H abstraction from HCOOH* forming HCOO* and H* on Ru(0001) functionalized with 2.5 acac per nm² (1.59 nm² cell, acac: acetylacetonate) was studied in r²SCAN+rVV10//rev-vdW-DF2 (remark: the same calculation in rev-vdW-DF2 missed its lab check on clean surfaces' barriers; any barrier to entering the layer is left out), where its energy of the transition state relative to the gas-phase reactant equals -0.41 eV.
The band of the C-C stretch of CH3 bonded to C (mixed with the rock of CH3 bonded to C; the higher in wavenumber of 2 such; 3 modes per cell) at the reacting site after the step Si-H* + Hf(NEtMe)4 → Si-Hf(NEtMe)3* + HNEtMe on Si0.5Ge0.5(100)-(2×1), with one H on each dimer atom (1.2 nm² cell) was studied in PBEsol (remark: one random arrangement of the alloy; the product may have lower forms), where its harmonic wavenumber (intensity-weighted mean) equals 1045 cm-1.
An O atom (neighbours Ga at 1.84 Å (which has 4 O), Ga at 1.88 Å (4 O), Ga at 1.96 Å (5 O)) in amorphous Ga-Zn mixed oxide with a molar Ga-to-Zn ratio of 1:2 (quenched sample no. 5, free of defects, convolved with a 1 eV broadening function, energies calibrated on the observed peak of ZnO) was studied in r²SCAN with half a core hole (remark: not checked against measurements; a learned potential made the glass), where its peak cross-section of the O K-edge absorption (1st of 3 peaks) equals 1.23 Mb, its peak cross-section of the O K-edge absorption (2nd of 3 peaks) equals 1.25 Mb and its peak cross-section of the O K-edge absorption (3rd of 3 peaks) equals 0.67 Mb.
the gas-phase reaction between RuO4 and HF yielding the addition product RuO3(OH)F was studied in CCSD(T)//ωB97X-D3(BJ) (remark: not checked against measurements; a species has a lower, rearranged form), where its reaction enthalpy at 298 K equals 88.6 kJ/mol.
Ag on Zn's site next to a vacancy of Zn in wurtzite ZnO (space group P63mc) (charge 0, spin 1/2, about Cs symmetry, nucleus: Zn with 4 O at 1.94 to 2.01 Å, 2.01 Å from the atom with the most spin, mean of 2 alike) was studied in HSE06, where its quadrupole coupling eQVzz/h of ⁶⁷Zn equals 18.9 MHz, its field-gradient asymmetry η equals 0.46, its net spin on the atom (in its Voronoi cell) equals 0.003 electrons, its net s spin on the atom (in its PAW sphere) equals -0.004 electrons, its net p spin on the atom (in its PAW sphere) equals -0.007 electrons and its net d spin on the atom (in its PAW sphere) equals 0.014 electrons.
Within r²SCAN+rVV10, the etch step (*Si)3SiBr + H2O(g) → (*Si)3Si(OH) + HBr(g) (H2O replacing Br) on Si(111), with one Br on each top Si atom (1.15 nm² cell) (remark: this method missed its lab check on barriers; a higher saddle may lie on the way) is found to have an activation barrier (from the adsorbed state) of 1.60 eV, a transition-state energy (relative to the separated reactants) of 1.42 eV and a reverse barrier (from the adsorbed products) of 1.67 eV.
Sb_n (n = 3) on bare rutile-phase TiO2(110) (minimum-energy surface-parallel geometry) was studied in r²SCAN+rVV10 (remark: depends on the slab's thickness), where its shortest Sb-Sb distance within the cluster equals 2.77 Å, its shortest distance to a surface O atom equals 2.06 Å, its net Bader charge on the cluster equals 0.91 e, its net Hirshfeld spin moment on the cluster equals 0.0 μB and its adhesion energy against the free cluster frozen in this shape (positive if bound) equals 2.10 eV.
Within r²SCAN, a Ga atom (bonded to 4 O; 2.41 Å from the defect) at interstitial H (charge -1; as a hydroxyl; nearest metals Ga at 2.4 Å, In at 2.4 Å, Ga at 2.5 Å, Zn at 2.6 Å and Ga at 2.7 Å) in In-Ga-Zn oxide (amorphous, 1:4:1 metal atomic ratio) (remark: not checked against measurements; a learned potential made the glass; metals trap two of the electrons, and in HSE06 such forms are almost never as stable as charge +1; without the cell's charged background, about 0.2 eV higher per unit of positive charge; with the core hole its sign may differ) is found to have an initial-state Ga 1s binding-energy shift (relative to its element's mean in the defect-free film) of 0.22 eV and an initial-state Ga 1s binding-energy shift (relative to the same atom without the defect) of 0.00 eV.
carbon-doped polar orthorhombic ZrO2 (space group Pca2_1), C on 1.56% of anion sites, compensating V_O on 1.56% of O sites (zero stress, Zr32CO62 supercell, homogeneous switching via Pbcm with O atoms crossing the cation planes) was studied in PBEsol (remark: the same calculation in r2SCAN+rVV10 missed its lab check; real films switch at far lower fields), where its intrinsic coercive field from the path's steepest slope (forward) equals 15.6 MV/cm and its intrinsic coercive field from the path's steepest slope (backward) equals 15.6 MV/cm.
a free-standing (10-11) film of 6 cation layers cut from hexagonal (P-3m1) La2O3 (indexed on a 3.9 × 3.9 × 6.1 Å cell, 2×1 cell, with 3 HF taken up on each face per 55 Å² cell) was studied in r²SCAN+rVV10 (remark: not checked against measurements), where its effective coordination number in cation layer 1 (counted from the surface, mean of both faces) equals 5.9, its effective coordination number in cation layer 2 (counted from the surface, mean of both faces) equals 6.2 and its effective coordination number in cation layer 3 (counted from the surface, mean of both faces) equals 5.9.
Within r²SCAN+rVV10//rev-vdW-DF2, the reaction IrO* → Ir* + O* on Ir(100) (remark: the same calculation in rev-vdW-DF2 missed its lab check; a much lower path may exist) is found to have an activation barrier from the adsorbed reactant of 1.69 eV.
Within rev-vdW-DF2, Mo(CH2CHCH2)3(CH2CHCH)* on O-precovered Mo(110), 9.1 O nm⁻² (simulation cell of 1.75 nm² in the surface plane) is found to have a shortest bond from adsorbate Mo to surface Mo of 2.59 Å, a shortest bond from adsorbate C to surface Mo of 2.20 Å, a longest Mo-C bond length within the adsorbate of 2.57 Å, a longest C-C bond length within the adsorbate of 1.49 Å and a Mo-H bond length within the adsorbate of 2.03 Å.
Cd on Zr's site in HfZrO4 (space group P-1) (an ordered alloy, with the pure elements as reservoirs) was studied in rev-vdW-DF2 with HSE06 band edges (remark: not checked against measurements), where its formation energy with Fermi level in mid gap equals 7.94 eV and its most stable charge with Fermi level in mid gap equals -2 e.
Nitrogen incorporated on the oxygen sublattice in alpha-Al2O3 (space group R-3c) (net magnetization 1 μB (q = 0), 0 μB (q = -1)) was studied in r²SCAN (remark: such barriers missed their lab check, and real ones can be far lower), where its classical capture barrier from the configuration-coordinate curves (electron capture at charge 0) equals 2.07 eV, its Marcus capture barrier (electron capture at charge 0) equals 2.15 eV and its Marcus capture barrier (hole capture at charge -1) equals 0.11 eV.
The reaction Si-Si + HBr → Si-Br + H-Si of one molecule with one Si-Si bond in amorphous SiO_x (x = 1.75) in a supercell of composition Si40O70 (at one 2.32 Å bond picked for a low transition state, with the attacked Si bonded to 3 O and 1 Si, and the leaving Si to 3 O and 1 Si at angles of 104°, 114° and 115° to the bond, at the transition state) was studied in r²SCAN+rVV10 (remark: the glass is a bond-switching model; other bonds change too), where its imaginary wavenumber with the rest of the glass held still equals 665 cm-1, its distance from the attacked Si to the leaving Si equals 2.61 Å, its distance from the attacked Si to the molecule's Br equals 2.98 Å, its distance from the molecule's Br to the transferred H equals 1.89 Å and its distance from the leaving Si to the transferred H equals 1.83 Å.
One impact of a neutral 25 eV O atom on rearranged form of amorphous Si3N4 with NH2 and NH (incident along the normal, on a line that passes 1.12 Å from N 4.2 Å below the top and 0.41 Å from Si 5.2 Å below the top, slab at 0 K) was studied in r²SCAN molecular dynamics (remark: one trajectory, not a mean; a learned potential made the glass), where its kinetic energy of the atoms that stay (at the run's end, after 273 fs) equals 6.03 eV, its gain in potential energy (at the run's end, after 273 fs) equals 5.74 eV and its energy carried off by the damping that stands for the surrounding solid (at the run's end, after 273 fs) equals 13.49 eV.